Cs2SeF2Cl4 (I4/mmm), +2.25% uniaxial strain along [110] by SG4 → mean electronic relative permittivity 2.923, long-wavelength refractive index (mean over directions) 1.710